{"compound": "tetragonal VSnO₄", "space_group": "No. 109", "method": "DFT-HSE06", "volume per atom [A^3/atom]": 11}
{"compound": "tetragonal Hf₂SiGeO₈", "space_group": "No. 119", "method": "HISS", "volume per atom [A^3/atom]": 11}
{"compound": "tetragonal Ba₂SeH₂", "space_group": "No. 139", "method": "DFT (LDA)", "volume per atom [A^3/atom]": 23}
{"compound": "SrRhGa6", "space_group": "P4/mmm", "method": "DFT-r2SCAN", "volume per atom [A^3/atom]": 19}
{"compound": "monoclinic CdHg₂ZnTeS₃", "space_group": "No. 8", "method": "DFT-PBEsol", "volume per atom [A^3/atom]": 26}
{"compound": "monoclinic HfZrCo₂Cd", "space_group": "No. 5", "method": "BEEF-vdW", "volume per atom [A^3/atom]": 17}
{"compound": "tetragonal InAl₂BN₄", "space_group": "No. 111", "system": "biaxial ε∥ = +1%, (001) plane", "method": "CHGNet 0.3.0 (machine-learned potential)", "volume per atom [A^3/atom]": 11}
{"compound": "tetragonal Na₂Ca₂AsP", "space_group": "No. 115", "method": "DFT (LDA)", "volume per atom [A^3/atom]": 25}
{"compound": "zinc-blende MgSe", "space_group": "F-43m", "method": "DFT-r2SCAN", "volume per atom [A^3/atom]": 26}
{"compound": "hexagonal Cs₂Zn₂AsSb", "space_group": "No. 187", "method": "DFT-PBEsol", "volume per atom [A^3/atom]": 33}
{"compound": "rhombohedral ordered Cs₀.₅K₀.₅Cl", "space_group": "No. 166", "method": "DFT-HSE06", "volume per atom [A^3/atom]": 56}
{"compound": "rhombohedral MoRh", "space_group": "No. 166", "method": "DFT-r2SCAN", "volume per atom [A^3/atom]": 15}